Task: estimate the r2SCAN result for orthorhombic Ge₂LaRh₅ (Immm).
Answer: 450 nm reflectance 57 %, 550 nm reflectance 57 %, 633 nm reflectance 59 % and 650 nm reflectance 59 %

Task: estimate the r2SCAN result for rhombohedral In₄Sn₃ (R3̄m).
Answer: ε″ (interband, 0.5 eV) 83, ε″ (interband, 0.75 eV) 122, ε″ (interband, 1 eV) 64, ε″ (interband, 1.25 eV) 53, ε″ (interband, 1.5 eV) 42 and ε″ (interband, 2 eV) 18

Q: What does r2SCAN+U shifted to the HSE06 gap give for Tutton's salt Tl₂Co(SO₄)₂·6H₂O?
A: The direct absorption onset at α = 1 μm⁻¹ is 6.05 eV, the computed blueshift of the absorption onset from the bandgap is 1.01 eV, the direct absorption onset at α = 10 μm⁻¹ is 6.63 eV, the 589 nm absorption coefficient due to k-conserving transitions is 0.00 per μm and the ideal solar cell efficiency for a 0.5 μm thick absorber with direct absorption only is 0.0 %.

Task: estimate the r2SCAN result for trigonal Cu₄GaPd₇ (P3̄m1).
Answer: plasma frequency ωp 4.63 eV, rms Fermi velocity ⟨v_F²⟩^(1/2) 5.71 ×10⁵ m/s, λ × ρ0 14.0 ×10⁻¹⁶ Ω m², plasma frequency along the direction where it is lowest 4.33 eV, maximum Drude plasma frequency 5.18 eV and product of resistivity and electron mean free path along the most favourable axis 12.7 ×10⁻¹⁶ Ω m²

Task: estimate the r2SCAN result for tetragonal LaPt₂Ti₂ (I4/mmm).
Answer: modulus of the titanium nuclear quadrupole coupling e²Qq/h 15.8 MHz and highest-frequency Ti NQR line 3.38 MHz

Task: estimate the r2SCAN result for Hf2CoB2 (P4/mbm).
Answer: ρλ product along the least favorable axis 22.7 ×10⁻¹⁶ Ω m² and transport spin polarization 51 %

Q: What does r2SCAN+U give for ZnFe2(AsO4)2(OH)2 (P21/c)?
A: The energy above the convex hull is 0.0 meV atom⁻¹ and the density ρ is 4.32 g/cc.

Task: estimate the r2SCAN result for tetragonal AsCaZr (P4/nmm).
Answer: real part of the dielectric function at 633 nm 2.6 and ε2 at 633 nm 12

Task: estimate the r2SCAN result for La2ScCrS6 (P21/c).
Answer: ∂Eg/∂p 7.6 meV/GPa, computed derivative of the band gap with respect to ln V -0.62 eV, computed V(∂Eg^dir/∂V) -0.62 eV, logarithmic volume derivative of the magnetic moment 0.32 and bulk modulus under hydrostatic loading 82.3 GPa

Task: estimate the r2SCAN+U+rVV10 result for orthorhombic CoO₆TeW (P2₁2₁2).
Answer: elastic stiffness C44 17.1 GPa, elastic stiffness C55 22.7 GPa and elastic stiffness C66 52.1 GPa

Task: estimate the r2SCAN result for orthorhombic FeMn₂Sn (Imm2).
Answer: elastic stiffness C44 74.8 GPa, elastic stiffness C55 71.0 GPa and elastic stiffness C66 85.4 GPa

Task: estimate the r2SCAN result for tetragonal CdF₄Pb (P4/mmm).
Answer: density of states effective mass for electrons 0.49 m0, conduction-band effective DOS at room temperature 8.6e+18 cm⁻³, energy difference between the first and second conduction bands 3.53 eV, effective mass of a hole (m*h) 2.6 m0, mh* (DOS) 4.4 m0 and valence band effective density of states Nv at room temperature 2.3e+20 cm⁻³

Task: estimate the r2SCAN result for rhombohedral Na₃S₈Sc₃Zr (R3̄m).
Answer: formation energy from the elements -2.0 eV/atom

Task: estimate the r2SCAN result for trigonal DyMo₂O₈Rb (P3̄m1).
Answer: splitting of the top two valence bands 0.00 eV

Task: estimate the r2SCAN shifted to the HSE06 gap result for monoclinic NaOZn (C2/m).
Answer: computed blueshift of the absorption onset from the bandgap 0.00 eV, direct absorption onset at α = 10 μm⁻¹ 3.21 eV, 589 nm absorption coefficient due to k-conserving transitions 5.1 per μm and ideal solar cell efficiency for a 0.5 μm thick absorber with direct absorption only 30.3 %

Task: estimate the r2SCAN result for hexagonal CCo₂Sc (P6₂22).
Answer: atomic volume 11 Å³/atom

Q: What does r2SCAN+rVV10 give for triclinic C₁₄H₁₈CuN₄O₁₄ (P1̄)?
A: The elastic stiffness C24 is 1.6 GPa, the elastic stiffness C25 is 3.7 GPa, the elastic stiffness C26 is 3.2 GPa, the elastic stiffness C34 is 12.9 GPa, the elastic stiffness C35 is 3.3 GPa and the elastic stiffness C36 is 5.8 GPa.

Task: estimate the r2SCAN result for monoclinic Na₃PuS₆Sc₂ (C2/m).
Answer: density of states effective mass for electrons 14 m0, conduction-band effective DOS at room temperature 1.4e+21 cm⁻³, energy distance to the next-lowest conduction band with the same spin orientation 0.08 eV, mh* (DOS) 23 m0, valence band effective density of states Nv at room temperature 2.7e+21 cm⁻³ and spacing between the uppermost valence band and the next one of like spin 0.12 eV

Task: estimate the r2SCAN result for orthorhombic AuTi₅Zn₄ (Pmmm).
Answer: Ti–Ti nearest-neighbor distance 2.75 Å, NN Ti–Zn separation 2.77 Å, Zn–Zn nearest-neighbor distance 2.77 Å and NN Ti–Au separation 2.83 Å

Q: What does r2SCAN+U give for trigonal FeMo₂O₈Rb (P3̄)?
A: The elastic stiffness C15 is -0.2 GPa.

Task: estimate the r2SCAN result for Ca6PdAg (I4/mmm).
Answer: average Bader volume per Ca atom 29.0 Å^3, average Bader volume per Pd atom 43.4 Å^3 and average Bader volume per Ag atom 43.1 Å^3

Task: estimate the r2SCAN result for Ni4Rh3Ir2 (C2/m).
Answer: Ni 3d PDOS per atom integrated over occupied states 8.7, occupied Ni 3d band center relative to the Fermi level -2.22 eV, Rh 4d PDOS per atom integrated over occupied states 8.2, occupied Rh 4d band center relative to the Fermi level -3.09 eV, Ir 5d PDOS per atom integrated over occupied states 7.9 and occupied Ir 5d band center relative to the Fermi level -3.71 eV

Task: estimate the r2SCAN result for tetragonal AgGa₄Y₅ (P4/mmm).
Answer: ε″ (interband, 3 eV) 13 and ε″ (interband, 5 eV) 5.2

Task: estimate the r2SCAN result for CaPd7Ge2 (I4/mmm).
Answer: average Bader volume per Ca atom 11.5 Å^3, average Bader volume per Pd atom 18.5 Å^3 and average Bader volume per Ge atom 12.8 Å^3

Q: What does r2SCAN give for orthorhombic Ba₃Ga₂Ge₃ (Cmcm)?
A: The plasma frequency ωp is 1.87 eV, the rms Fermi velocity ⟨v_F²⟩^(1/2) is 3.74 ×10⁵ m/s, the λ × ρ0 is 55.7 ×10⁻¹⁶ Ω m², the plasma frequency along the direction where it is lowest is 1.17 eV, the maximum Drude plasma frequency is 2.61 eV and the product of resistivity and electron mean free path along the most favourable axis is 30.0 ×10⁻¹⁶ Ω m².

Task: estimate the r2SCAN+rVV10 result for orthorhombic Sr₃Te₇Th (Imm2).
Answer: plasma frequency ωp 1.87 eV, rms Fermi velocity ⟨v_F²⟩^(1/2) 3.80 ×10⁵ m/s, λ × ρ0 75.1 ×10⁻¹⁶ Ω m², plasma frequency along the direction where it is lowest 0.39 eV, maximum Drude plasma frequency 3.07 eV and product of resistivity and electron mean free path along the most favourable axis 35.6 ×10⁻¹⁶ Ω m²

Q: What does HSE06 give for monoclinic Ba₂LaMoO₆ (C2/m)?
A: The computed minimum direct band gap is 1.43 eV.

Task: estimate the r2SCAN+rVV10 result for Cu2GaAlTe4 (I-42m).
Answer: shear modulus of elasticity 27.3 GPa, E 70.8 GPa, ν 0.30, density ρ 5.65 g/cc, bulk modulus under hydrostatic loading 58.6 GPa and universal anisotropy index A^U 0.74

Task: estimate the r2SCAN+rVV10 result for rhombohedral BaCaGaPd (R3m).
Answer: logarithmic volume derivative of the magnetic moment -2.81 and bulk modulus under hydrostatic loading 19.8 GPa

Task: estimate the r2SCAN+U result for TaWO4 (Cmmm).
Answer: elastic stiffness C44 43.1 GPa, elastic stiffness C55 145 GPa and elastic stiffness C66 17.3 GPa

Task: estimate the r2SCAN result for tetragonal La₂N₅PTh (I4/mcm).
Answer: density of states effective mass for electrons 2.1 m0, conduction-band effective DOS at room temperature 7.4e+19 cm⁻³, energy difference between the first and second conduction bands 0.48 eV, effective mass of a hole (m*h) 0.89 m0, mh* (DOS) 2.9 m0 and valence band effective density of states Nv at room temperature 1.3e+20 cm⁻³

Q: What does r2SCAN+rVV10 give for monoclinic Br₄GaKZn (P2₁/m)?
A: The formation energy from the elements is -1.1 eV/atom.